Computed values

Q: What does G0W0@ωB97X-D3(BJ)//ωB97X-D3(BJ) give for gaseous HF (name: hydrogen fluoride) (remark: not checked against measurements)?
A: The binding energy of occupied level 3 (counted from the highest, with levels of like energy grouped) is 38.7 eV.